First-principles data

Q: What does DFT (r2SCAN) give for InN (F-43m, No. 216) (biaxially strained by +3% in the (111) plane)?
A: The energy difference ΔE with respect to the unstrained lattice is 22.83 meV per atom and the half-trace of the in-plane stress tensor (compression negative) is 7.685 GPa.

Task: estimate the DFT (PBE) result for MgZn4SeTe4 (Imm2, No. 44).
Answer: directionally averaged hole effective mass (harmonic mean) 0.231 mₑ

Task: estimate the MACE-MPA-0 (machine-learned potential) result for CuVOTe (P4/nmm, No. 129) (biaxially strained by -1% in the (001) plane).
Answer: energy difference ΔE with respect to the unstrained lattice 1.298 meV per atom and half-trace of the in-plane stress tensor (compression negative) -1.258 GPa

Q: What does DFT (LDA) give for Ag3In2Sn (P4/mmm, No. 123) (+1.5% [100] uniaxial strain)?
A: The calculated band gap Eg is 0.00 eV.